At the HSE06-D3(BJ)//r²SCAN+rVV10 with a CCSD(T) cluster correction level, the etch step (*N)2(*NH)Ge(NH2) + HCl(g) → (*N)2(*NH)GeCl + NH3(g) (HCl replacing NH2; Ge in place of the reacting Si atom) on β-Si$_{3}$N$_{4}$(0001) (NH$_{2}$: 6.0 nm⁻², NH: 6.0 nm⁻²) (1.50 nm² cell) (remark: r2SCAN+rVV10 missed its lab check on barriers; a higher saddle may lie on the way; a proton is already shared or passed in the adsorbed state; the saddle covers only a later part of the step) shows an activation energy E$_{a}$ with respect to the adsorbed reactant state of 1.42 eV and an overall reaction barrier, taken as the greatest climb from any state to a later one on the energy profile including desorption of 1.42 eV.
At the B2GP-PLYP-D3(BJ)//ωB97X-D3(BJ) level, the gas-phase dissociative electron attachment e⁻ + Nb(O)HEt2 → NbHEt2 + O⁻ (remark: not checked against measurements) shows a reaction threshold energy from thermochemistry at 0 K of 6.63 eV.
At the LDA on r²SCAN+rVV10 geometries level, a wurtzite AlN(0001) thin-film capacitor with its top and bottom V(111) electrodes shorted together (8 cation planes thick, bcc V strained to fit the film, abrupt single-domain model) (remark: the same calculation in HSE06 missed its lab check; an electrode reconstructed) shows an electron SBH at the interface on the tail side of the polarization vector of 2.32 eV, a Φ$_{n}$ (P pointing toward the interface) of 2.02 eV, a hole injection barrier at the electrode from which the polarization points away of 1.99 eV and a hole SBH at the interface on the head side of the polarization vector of 2.29 eV.
At the harmonic transition-state theory on optB88-vdW//rev-vdW-DF2 level, the reaction Cu(Cp)* → Cu* + (Cp)* on Al/Cu-terminated η2-CuAl(001) (axes b < c < a) (remark: the same calculation in rev-vdW-DF2 missed its lab check on barriers) shows a log10 of the forward rate constant in s⁻¹ at 200 °C of 8.6, a log10 of the forward rate constant in s⁻¹ at 300 °C of 9.2, a log10 of the forward rate constant in s⁻¹ at 400 °C of 9.6 and a log10 of the site-normalized backward rate constant in s⁻¹ at unit coverages, 300 °C of 9.0.
At the PBEsol on HSE06 geometries level, $\mathrm{Cd_{Zr}}$ in baddeleyite (zirconium oxide) (charge -1, spin 1/2, about C1 symmetry, nucleus: Zr with 7 O at 2.10 to 2.17 Å, 2.1 Å from the atom with the most spin) (remark: this charge is never the stable one) shows a quadrupolar coupling constant of ⁹¹Zr of -35.6 MHz and a N↑ − N↓ in the atom's Voronoi cell of -0.014 electrons.
According to HSE06-D3(BJ)//r²SCAN+rVV10, the etch step (*Si)2(*SiH)SiH + Br(g) → (*Si)2(*SiH)Si• + HBr(g) (Br• taking H) on hydrogen-passivated Si(100)-2×1 surface with one hydrogen atom on each dimer atom (1.18 nm² cell) (remark: this method missed its lab check on barriers; a barrierless path may exist; a lower path may exist; semilocal DFT tends to lower or remove radicals' barriers; the product is barely a minimum; the saddle may be that of another motion) has a reverse activation barrier with respect to the adsorbed final state of 0.01 eV and an overall reaction barrier, taken as the greatest climb from any state to a later one on the energy profile including desorption of 0.34 eV.
At the r²SCAN+rVV10 level, the reaction GaCl(g) + H* → GaHCl* (insertion in a surface bond) at a surface N atom on hydrogen-covered AlN(000$\bar{1}$) (H on three top atoms in four, 1.00 nm² cell) shows a TS bond length of the new Ga-N bond of 3.09 Å, a TS bond length of the new Ga-H bond of 1.66 Å, a TS bond length of the scissile N-H bond of 1.79 Å and a transition-state ν$_{imag}$ (lower bound) of 799 cm⁻¹.
According to PW6B95-D3(BJ)//ωB97X-D3(BJ), gaseous WH2(CH3C(O)O)Cp has a singlet–triplet gap (E$_{T}$ − E$_{S}$) of 32.0 kJ/mol.